| Formula | Symmetry | Case | Functional | Result |
|---|---|---|---|---|
| L12 PtNi3 | Pm-3m | Hf substituting for Ni, 1 in 24 | DFT-PBEsol | density of electronic states g(E) within roughly 0.4 eV on either side of the Fermi level 1.496 states/eV per atom; near-E_F spin polarization -45.11 %; M_tot per cell 15.47 μB; largest local spin magnetic moment μ_spin 0.698 μB |
| NbV4Pt5 | P4/mmm, no. 123 | (101) face, 10.7 Å slab | hybrid DFT (HSE06) | work function Φ 4.43 eV |